DFT results

We ran DFT (PBE) on Y$_{2}$PbSnO$_{6}$ in No. 155 (remark: doubtful: it includes the strain energy of another functional's geometry) and found that its enthalpy of formation is -2.21 eV/atom.
When ScCoNiSi$_{3}$ in No. 139 is calculated with DFT (PBE), the enthalpy of formation is -0.64 eV/atom.
We ran DFT (PBEsol) on Ge$_{2}$SbS$_{2}$I$_{3}$ in No. 63 (remark: doubtful: it includes the strain energy of another functional's geometry) and found that its enthalpy of formation is -0.39 eV/atom.
We ran r2SCAN meta-GGA on TiWCB in No. 160 and found that its enthalpy of formation is -0.52 eV/atom.